First-principles data

cesium peroxide [Immm] by RPA on RPBE's orbitals, for r²SCAN's lowest face → γ_RPA 0.17 J/m^2
TaZn₃ [Pm3̄m] by RPA on RPBE's orbitals, for r²SCAN's lowest face → γ_RPA 2.25 J/m^2
B1 lanthanum antimonide by RPA on RPBE's orbitals, for r²SCAN's lowest face → γ_RPA 0.67 J/m^2